monoclinic AgInP2O7 (silver indium diphosphate) (P21/c, No. 14), (001) facet, terminated by half a layer of In, with Ag, O, 2 O, 2 O, O, O, P, P, P, P, O, O, 2 O, 2 O, O, Ag, 2 In and Ag beneath, from the bulk band edges by r2SCAN -> ionization energy 7.7 eV
orthorhombic ThSe2 (thorium diselenide) (Pnma, No. 62), (011) facet, Se-terminated, with Se and Th beneath, from the bulk band edges by HSE06 -> ionization energy 5.7 eV
orthorhombic Ir2S3 (iridium(III) sulfide) (Pbcn, No. 60), (001) facet, terminated by half a layer of S, with S and Ir beneath, from the bulk band edges by r2SCAN -> ionization energy 6.0 eV
monoclinic C14H14Cl2N4Zn (10-1) surface (P21, No. 4), H-terminated, with H beneath, from the bulk band edges by r²SCAN+rVV10 -> ionization energy 6.3 eV
orthorhombic AgLaBaSe2S (011) surface (Cmcm, No. 63), Ag-terminated, with Se beneath, from the bulk band edges by r²SCAN+rVV10 -> ionization energy 5.6 eV
triclinic BiNbO4 (bismuth niobate) (P-1, No. 2), (010) facet, terminated by 2 O, with Bi beneath, from the bulk band edges by HSE06 -> ionization energy 6.4 eV
monoclinic La2W3O12 (lanthanum(III) tungstate) (C2/c, No. 15), (010) facet, terminated by 4 O, with 2 O beneath, from the bulk band edges by HSE06 -> ionization energy 8.5 eV
triclinic Li4TeO5 (-111) surface (P-1, No. 2), Li-terminated, with Li and O beneath, from the bulk band edges by HSE06 -> ionization energy 7.2 eV
HgBeS2 (I-42d), (102) surface, ending in S over Hg2Be2S2, from the bulk band edges by HSE06 -> ionization energy 6.6 eV
tetragonal BaMg2OsH8 (barium magnesium osmium hydride) (P42/mmc, No. 131), (102) facet, terminated by half a layer of H, with Mg beneath, from the bulk band edges by HSE06 -> ionization energy 5.5 eV
orthorhombic Na3K2SiP3 (100) surface (Pnma, No. 62), K-terminated, with Na beneath, from the bulk band edges by r²SCAN+rVV10 -> ionization energy 2.6 eV
monoclinic BaMo2O16P4 (001) surface (P21/c, No. 14), terminated by O (out of MoO2), with half a layer of O, half a layer of O2P2, half a layer of O, MoO (out of MoO2) and OP beneath, from the bulk band edges by r²SCAN+U -> ionization energy 7.9 eV